Simulation summary

compound & space group & system & theory & remark & result \\
\hline
La$_{3}$Ir & - & (100) slab, ~11 Å thick, outermost La replaced by Y & HSE06 & - & calculated band gap 0.00 eV \\
(100) Mn$_{2}$Fe surface & C2/m, #12 & slab thickness = 13.0 Å & PBEsol & doubtful & γ$_{surf}$ 3.66 J m-2 \\
ScAl2Si & I-4m2 & (100) surface, 9.7 Å film & optB88-vdW & - & DOS within ~0.2 eV of E$_{F}$ 0.484 states/eV per atom \\
Ge$_{2}$BiSbSe$_{5}$ & Cm, #8 & - & PBEsol & - & calculated HOMO-LUMO gap 0.000 eV \\
(001) MgHf$_{5}$Ir$_{6}$ surface & Immm, #71 & slab thickness = 13.0 Å & r²SCAN & - & γ$_{surf}$ 2.11 J m-2 \\
Sc$_{7}$NiI$_{12}$ & R-3, #148 & I$_{Sc}^{0}$ (6-fold site), 40-atom host supercell & r²SCAN & - & calculated widest gap in the density of states around E$_{F}$ 0.353 eV; calculated HOMO-LUMO gap 0.353 eV \\
PdTeI & P42/mmc & (001) surface, 5.6 Å film & SevenNet-0 (machine-learned potential) & - & γ$_{surf}$ 0.02 J m-2 \\
(001) SrMg$_{2}$Rh surface & Cmcm, #63 & slab thickness = 8.0 Å & LDA & - & calculated band gap 0.00 eV \\
ordered K$_{2}$PtTe$_{0.5}$Se$_{1.5}$ & Cm, #8 & - & HSE06 & - & V/N 28.9 Å³/atom \\
(100) SrLa$_{4}$Te$_{5}$ surface & I4/mmm, #139 & slab thickness = 6.8 Å & HSE06 & - & DOS within ~0.2 eV of E$_{F}$ 0.427 states/eV per atom \\
ZrSe$_{2}$Cl$_{2}$ & C2/m, #12 & 2D slab, 1L & r²SCAN+D3(BJ) & - & valence band maximum below the vacuum level 6.17 eV \\
WPd$_{9}$Zn$_{2}$ & P4/mmm, #123 & Pt$_{Pd}$ (site 2 of 4), 1 out of 36 & PBEsol & - & DOS within ~0.4 eV of E$_{F}$ 0.684 states/eV per atom \\
CaTl$_{3}$ & Pm-3m, #221 & - & PET-OMat-S (machine-learned potential) & - & enthalpy of formation -0.26 eV per atom \\
ZrV$_{6}$Sn$_{4}$ & C2/m, #12 & v$_{Sn}^{0}$ (12-fold site), 33-atom host supercell & r²SCAN & - & average outward movement of the atoms coordinating the defect site -0.002 Å; largest displacement of a host atom 0.174 Å \\
(100) Ti$_{2}$TaGe$_{2}$ surface & P4/mbm, #127 & slab thickness = 13.5 Å & HSE06 & - & calculated band gap 0.00 eV \\
(10-10) SrAgIn surface & P-62m, #189 & slab thickness = 20.2 Å & HISS & doubtful: it includes the strain energy of another functional's geometry & γ$_{surf}$ 0.67 J m-2 \\
Ru$_{2}$RhNi$_{2}$Al$_{5}$ & P4mm, #99 & - & r²SCAN & - & calculated band gap 0.00 eV \\
Ti$_{3}$VSi$_{8}$ & C2, #5 & Al$_{Si}$ (site 5 of 6), 1 out of 24 & PBEsol & - & DOS within ~0.4 eV of E$_{F}$ 0.363 states/eV per atom \\
(010) W$_{3}$Mo$_{2}$Ni surface & Amm2, #38 & slab thickness = 4.8 Å & PET-OMat-S (machine-learned potential) & - & γ$_{surf}$ 3.09 J m-2 \\
beryllium telluride (BeTe) & F-43m, #216 & Sn$_{Te}$, 1 out of 27 & PBEsol & doubtful & substitution energy E$_{sub}$ 3.19 eV \\
MgRhCu2 & P4/mmm & neutral Mg vacancy, 32-atom cell, from the pure elements & PBEsol & - & energy of formation 2.81 eV \\
IrAlO$_{4}$ & P2$_{1}$/c, #14 & - & revTPSS & doubtful: it includes the strain energy of another functional's geometry & enthalpy of formation -1.65 eV per atom \\
RuPt$_{2}$Ni$_{2}$Al$_{5}$ & P4mm, #99 & Pt$_{Ni}^{0}$ (14-fold site), 40-atom cell, μ$_{i}$ = μ$_{i}$(pure element) & r²SCAN+rVV10 & - & energy of formation -0.78 eV \\
(001) Ti$_{2}$Fe$_{3}$Pt$_{4}$ surface & C2/m, #12 & slab thickness = 15.3 Å & r²SCAN & doubtful & DOS within ~0.2 eV of E$_{F}$ 0.675 states/eV per atom; degree of spin polarisation around E$_{F}$ -20.86 %; maximum spin magnetic moment on a single atom 3.343 μ_B \\
CaB$_{2}$S$_{4}$ & Cccm, #66 & Sc$_{Ca}$, 1 out of 6 & r²SCAN & - & unit cell dimension a 5.166 Å; lattice parameter b 9.781 Å; lattice parameter c 9.810 Å; mean distance between the dopant and its 8 nearest neighbours 2.870 Å; lattice volume change on a per-atom basis -1.729 % \\
ordered Cs$_{0.5}$Rb$_{0.5}$NaS & P4mm, #99 & Li$_{Na}$, 1 out of 8 & PBEsol & - & substitution energy E$_{sub}$ -0.23 eV \\
Fe$_{11}$Si$_{5}$ & Pm-3m, #221 & Cu$_{Si}$ (site 2 of 3), 1 out of 10 & r²SCAN & doubtful: the cells may be in different spin or electronic states, so their differences needn't come from the stated change & degree of spin polarisation around E$_{F}$ -36.98 %; net spin magnetization integrated over the cell 44.44 μ_B \\
(110) MnCo$_{4}$Pd surface & P2/m, #10 & slab thickness = 4.4 Å & r²SCAN & doubtful & degree of spin polarisation around E$_{F}$ -57.76 % \\
Fe$_{6}$Ga$_{2}$Al & C2/m, #12 & Al$_{Fe}^{0}$ (next to 1 Al, 9 Fe and 4 Ga), 27-atom host supercell & r²SCAN+rVV10 & - & DOS within ~0.4 eV of E$_{F}$ 0.410 states/eV per atom; degree of spin polarisation around E$_{F}$ -35.86 %; net spin magnetization integrated over the cell 42.02 μ_B; maximum spin magnetic moment on a single atom 2.738 μ_B \\
Y$_{5}$AgZn$_{2}$ & Fmmm, #69 & La$_{Y}$ (15-fold site), 1 out of 20 & r²SCAN & - & substitution energy E$_{sub}$ 0.25 eV \\
Zr$_{4}$C$_{2}$SbAs & P-6m2, #187 & Zn$_{As}$, 1 out of 4 & PET-OMAD-S (machine-learned potential) & - & substitution energy E$_{sub}$ 2.23 eV \\
Co2Si-type Pd$_{2}$Sn & - & W$_{Sn}$, 1 out of 8 & PBEsol & - & substitution energy E$_{sub}$ 2.85 eV \\